formula  case  functional  remark  result
gaseous TiClBr  name: bromochlorotitanium  ωB97M-V//ωB97X-D3(BJ)  a ground state's spin is unsure; the ion may have a lower form  E(anion//anion) − E(anion//neutral) 0.10 eV
gaseous RhBr4  name: rhodium tetrabromide  ωB97M-V//ωB97X-D3(BJ)  a ground state's spin is unsure  E(anion//anion) − E(anion//neutral) -0.46 eV
gaseous RuF3  name: ruthenium trifluoride  ωB97M-V//ωB97X-D3(BJ)  -  E(anion//anion) − E(anion//neutral) -0.43 eV
gaseous Ti(NMe2)2  name: bis(dimethylamido)titanium  ωB97M-V//ωB97X-D3(BJ)  spin-contaminated  E(anion//anion) − E(anion//neutral) -0.08 eV
gaseous MoF(NH2)  name: amidofluoromolybdenum  ωB97M-V//ωB97X-D3(BJ)  a ground state's spin is unsure  E(anion//anion) − E(anion//neutral) -0.07 eV
gaseous Mo(Me-amd)  name: (N,N'-dimethylacetamidinato)molybdenum  ωB97M-V//ωB97X-D3(BJ)  a ground state's spin is unsure  E(anion//anion) − E(anion//neutral) -0.18 eV
gaseous Zn(NHMe)  name: (methylamido)zinc  ωB97M-V//ωB97X-D3(BJ)  -  E(anion//anion) − E(anion//neutral) -0.10 eV
gaseous W(CO)2(NH3)  name: amminedicarbonyltungsten  ωB97M-V//ωB97X-D3(BJ)  spin-contaminated  E(anion//anion) − E(anion//neutral) 0.02 eV
gaseous Fe(C6H6)  name: (benzene)iron  ωB97M-V//ωB97X-D3(BJ)  spin-contaminated; a ground state's spin is unsure  E(anion//anion) − E(anion//neutral) -0.03 eV
gaseous La(iPrCp)  name: (isopropylcyclopentadienyl)lanthanum  ωB97M-V//ωB97X-D3(BJ)  a ground state's spin is unsure; spin-contaminated  E(anion//anion) − E(anion//neutral) -0.02 eV
gaseous Ta(OH)  name: hydroxotantalum  ωB97M-V//ωB97X-D3(BJ)  -  E(anion//anion) − E(anion//neutral) -0.27 eV
gaseous EtCp  name: ethylcyclopentadienyl radical  ωB97M-V//ωB97X-D3(BJ)  -  E(anion//anion) − E(anion//neutral) -0.23 eV
gaseous MoO(acac)2  name: bis(acetylacetonato)oxomolybdenum  ωB97M-V//ωB97X-D3(BJ)  a ground state's spin is unsure  E(anion//anion) − E(anion//neutral) -0.09 eV
gaseous TiCl3(NEtMe)  name: trichloro(ethylmethylamido)titanium  ωB97M-V//ωB97X-D3(BJ)  -  E(anion//anion) − E(anion//neutral) -0.54 eV
gaseous Nb(O)H2  name: dihydridooxoniobium  ωB97M-V//ωB97X-D3(BJ)  -  E(anion//anion) − E(anion//neutral) -0.50 eV
gaseous InCl3(AsH3)  name: (arsine)trichloroindium  ωB97M-V//ωB97X-D3(BJ)  -  energy of the optimised anion (weakly bound fragments) relative to the anion at the neutral geometry -1.53 eV